Formula; Case; Theory; Remark; Result
isolated Ar atom on free-standing pristine single-layer 1H-WS2; -; transition-state theory on HSE06-D3(BJ) on r2SCAN+rVV10 geometries; "not checked against measurements; rough, by a factor of ten or more; no tunnelling"; "log₁₀ of the per-pore translocation rate in s⁻¹ from gas at 25 °C and 1 bar -241.6; log₁₀ of the per-pore translocation rate in s⁻¹ from gas at 400 °C and 1 bar -104.0"
single He atom on a pristine freestanding hexagonal SiO2 bilayer; -; transition-state theory on HSE06-D3(BJ) on r2SCAN+rVV10 geometries; "not checked against measurements; rough, by a factor of ten or more; no tunnelling"; "log₁₀ of the per-pore translocation rate in s⁻¹ from gas at 25 °C and 1 bar 5.4; log₁₀ of the per-pore translocation rate in s⁻¹ from gas at 400 °C and 1 bar 6.5"
single NH3 molecule on freestanding graphene with a pore formed by removing two fused rings (ten carbons) and capping each of the 8 edge atoms with one H; -; transition-state theory on HSE06-D3(BJ) on r2SCAN+rVV10 geometries; "not checked against measurements; rough, by a factor of ten or more; no tunnelling"; "log₁₀ of the per-pore translocation rate in s⁻¹ from gas at 25 °C and 1 bar 1.3; log₁₀ of the per-pore translocation rate in s⁻¹ from gas at 400 °C and 1 bar 4.0"
one O atom on free-standing monolayer h-BN with a single B vacancy; -; transition-state theory on HSE06-D3(BJ) on r2SCAN+rVV10 geometries; "not checked against measurements; a lower path may be missing; only between two bound sites, not for getting free; leaving the opening costs more; rough, by a factor of ten or more; no tunnelling"; "log10 of the hopping rate in 1/s over the barrier through the sheet, from the landing position at 25 °C 5.4; log10 of the hopping rate in 1/s over the barrier through the sheet, from the landing position at 400 °C 9.6"
one N2 molecule on free-standing monolayer h-BN with a triangular nine-atom hole (six B and three N) whose 9 rim atoms each carry one H; -; transition-state theory on r2SCAN+rVV10; "not checked against measurements; a lower path may be missing; rough, by a factor of ten or more; no tunnelling"; "log₁₀ of the per-pore translocation rate in s⁻¹ from gas at 25 °C and 1 bar 5.3; log₁₀ of the preexponential factor A in s⁻¹ for crossing the membrane, per opening, from gas at 25 °C and 1 bar 6.1; log₁₀ of the per-pore translocation rate in s⁻¹ from gas at 400 °C and 1 bar 6.3; log₁₀ of the preexponential factor A in s⁻¹ for crossing the membrane, per opening, from gas at 400 °C and 1 bar 6.6"
single CO molecule on a pristine freestanding hexagonal SiO2 bilayer; -; transition-state theory on rev-vdW-DF2 on r2SCAN+rVV10 geometries; "not checked against measurements; rough, by a factor of ten or more; no tunnelling"; "log₁₀ of the per-pore translocation rate in s⁻¹ from gas at 25 °C and 1 bar -9.2; log₁₀ of the per-pore translocation rate in s⁻¹ from gas at 400 °C and 1 bar -1.3"
isolated Ne atom on suspended pristine monolayer h-BN; -; transition-state theory on rev-vdW-DF2 on r2SCAN+rVV10 geometries; "not checked against measurements; bonds of the sheet break open; rough, by a factor of ten or more; no tunnelling"; "log₁₀ of the per-pore translocation rate in s⁻¹ from gas at 25 °C and 1 bar -191.5; log₁₀ of the per-pore translocation rate in s⁻¹ from gas at 400 °C and 1 bar -81.5"
one He atom on free-standing monolayer 1H-MoS2 with one Mo vacancy; -; transition-state theory on r2SCAN+rVV10; "not checked against measurements; rough, by a factor of ten or more; no tunnelling"; "log₁₀ of the per-pore translocation rate in s⁻¹ from gas at 25 °C and 1 bar -18.1; log₁₀ of the preexponential factor A in s⁻¹ for crossing the membrane, per opening, from gas at 25 °C and 1 bar 6.1; log₁₀ of the per-pore translocation rate in s⁻¹ from gas at 400 °C and 1 bar -4.2; log₁₀ of the preexponential factor A in s⁻¹ for crossing the membrane, per opening, from gas at 400 °C and 1 bar 6.5"
unsupported single-layer h-BN containing one N monovacancy (V_N) with a single S atom on it; the relaxed defect's two sides differ, and one is called the upper; transition-state theory on rev-vdW-DF2 on r2SCAN+rVV10 geometries; "not checked against measurements; only between two bound sites, not for getting free; leaving the opening costs more; rough, by a factor of ten or more; no tunnelling"; "log10 of the rate of crossing the barrier through the sheet in s⁻¹ (from where it lands from above, 25 °C) -21.1; log10 of the rate of crossing the barrier through the sheet in s⁻¹ (from where it lands from above, 400 °C) -2.3"
free-standing graphene sheet with one Br atom on it and a V6 pore (one missing hexagon) whose 6 edge atoms are replaced by N; -; transition-state theory on rev-vdW-DF2 on r2SCAN+rVV10 geometries; "not checked against measurements; may not be converged; the atom probably desorbs more easily than it passes; rough, by a factor of ten or more; no tunnelling"; "log10 of the hopping rate in 1/s over the barrier through the sheet, from the landing position at 25 °C 3.1; log10 of the hopping rate in 1/s over the barrier through the sheet, from the landing position at 400 °C 8.1"
one Ar atom on free-standing graphene with a divacancy whose 4 rim atoms are replaced by O; -; transition-state theory on rev-vdW-DF2 on r2SCAN+rVV10 geometries; "not checked against measurements; rough, by a factor of ten or more; no tunnelling"; "log₁₀ of the per-pore translocation rate in s⁻¹ from gas at 25 °C and 1 bar -87.5; log₁₀ of the per-pore translocation rate in s⁻¹ from gas at 400 °C and 1 bar -35.6"
one He atom on free-standing monolayer h-BN with a triangular nine-atom hole (six B and three N) whose 9 rim atoms each carry one H; -; transition-state theory on HSE06-D3(BJ) on r2SCAN+rVV10 geometries; "not checked against measurements; rough, by a factor of ten or more; no tunnelling"; "log₁₀ of the per-pore translocation rate in s⁻¹ from gas at 25 °C and 1 bar 7.7; log₁₀ of the per-pore translocation rate in s⁻¹ from gas at 400 °C and 1 bar 8.0"
one Xe atom on free-standing pristine hexagonal bilayer SiO2; -; transition-state theory on r2SCAN+rVV10; "not checked against measurements; rough, by a factor of ten or more; no tunnelling"; "log₁₀ of the per-pore translocation rate in s⁻¹ from gas at 25 °C and 1 bar -47.8; log₁₀ of the preexponential factor A in s⁻¹ for crossing the membrane, per opening, from gas at 25 °C and 1 bar 5.1; log₁₀ of the per-pore translocation rate in s⁻¹ from gas at 400 °C and 1 bar -18.1; log₁₀ of the preexponential factor A in s⁻¹ for crossing the membrane, per opening, from gas at 400 °C and 1 bar 5.3"
one Xe atom on free-standing graphene with a six-atom hole (one ring) whose 6 rim atoms each carry one H; -; transition-state theory on RPBE-D3(0) on r2SCAN+rVV10 geometries; "not checked against measurements; rough, by a factor of ten or more; no tunnelling"; "log₁₀ of the per-pore translocation rate in s⁻¹ from gas at 25 °C and 1 bar -59.3; log₁₀ of the per-pore translocation rate in s⁻¹ from gas at 400 °C and 1 bar -23.2"
one Ne atom on free-standing pristine monolayer 1T-HfS2; -; transition-state theory on RPBE-D3(0) on r2SCAN+rVV10 geometries; "not checked against measurements; bonds of the sheet break open; may not be converged; rough, by a factor of ten or more; no tunnelling"; "log₁₀ of the per-pore translocation rate in s⁻¹ from gas at 25 °C and 1 bar -66.1; log₁₀ of the per-pore translocation rate in s⁻¹ from gas at 400 °C and 1 bar -25.8"
one Cl atom on free-standing graphene with a six-atom hole (one ring) whose 6 rim atoms each carry one H; -; transition-state theory on rev-vdW-DF2 on r2SCAN+rVV10 geometries; "not checked against measurements; rough, by a factor of ten or more; no tunnelling"; "log10 of the hopping rate in 1/s over the barrier through the sheet, from the landing position at 25 °C -14.4; log10 of the hopping rate in 1/s over the barrier through the sheet, from the landing position at 400 °C 0.2"
one He atom on free-standing graphene with a six-atom hole (one ring); -; transition-state theory on r2SCAN+rVV10; "not checked against measurements; rough, by a factor of ten or more; no tunnelling"; "log₁₀ of the per-pore translocation rate in s⁻¹ from gas at 25 °C and 1 bar 5.6; log₁₀ of the preexponential factor A in s⁻¹ for crossing the membrane, per opening, from gas at 25 °C and 1 bar 7.5; log₁₀ of the per-pore translocation rate in s⁻¹ from gas at 400 °C and 1 bar 6.8; log₁₀ of the preexponential factor A in s⁻¹ for crossing the membrane, per opening, from gas at 400 °C and 1 bar 7.6"
one Ne atom on free-standing monolayer 1H-WS2 with two S vacancies, one in each face and as close as they can be; -; transition-state theory on HSE06-D3(BJ) on r2SCAN+rVV10 geometries; "not checked against measurements; bonds of the sheet break open; new bonds form within the sheet; rough, by a factor of ten or more; no tunnelling"; "log₁₀ of the per-pore translocation rate in s⁻¹ from gas at 25 °C and 1 bar -105.6; log₁₀ of the per-pore translocation rate in s⁻¹ from gas at 400 °C and 1 bar -43.2"
one F atom on free-standing monolayer 1H-MoS2 with O in place of one S of the upper face; -; transition-state theory on RPBE-D3(0) on r2SCAN+rVV10 geometries; "not checked against measurements; the atom probably desorbs more easily than it passes; rough, by a factor of ten or more; no tunnelling"; "log10 of the rate of crossing the barrier through the sheet in s⁻¹ (from where it lands from above, 25 °C) -46.4; log10 of the rate of crossing the barrier through the sheet in s⁻¹ (from where it lands from above, 400 °C) -13.9"
one Ne atom on free-standing pristine monolayer 1T-PtSe2; -; transition-state theory on RPBE-D3(0) on r2SCAN+rVV10 geometries; "not checked against measurements; bonds of the sheet break open; may not be converged; rough, by a factor of ten or more; no tunnelling"; "log₁₀ of the per-pore translocation rate in s⁻¹ from gas at 25 °C and 1 bar -90.6; log₁₀ of the per-pore translocation rate in s⁻¹ from gas at 400 °C and 1 bar -36.6"